DFT results

Task: estimate the r2SCAN result for an O atom (bonded to 2 In and 1 Zn; 3.32 Å from the defect) at interstitial H (charge -1; as H on metal; nearest metals In at 1.8 Å, Ga at 2.7 Å, Zn at 2.8 Å, Ga at 3.1 Å and In at 3.3 Å) in amorphous InGaZnO4 of low density (4.75 g/cm³) (remark: not checked against measurements; a learned potential made the glass; usually not the lowest form at this charge; without the cell's charged background, about 0.2 eV higher per unit of positive charge; with the core hole its sign may differ).
Answer: initial-state O 1s core-level binding energy shift relative to the O average in the defect-free film -0.37 eV and initial-state contribution to the O 1s binding energy shift, referenced to the same atom with no defect present 0.05 eV